NiCs2O2 (I4/mmm) by r²SCAN+U => magnetic moment per atom 0.00 μB/atom
SnAl4SrTe8 (C2) by PBE0 => magnetic moment per atom 0.00 μB/atom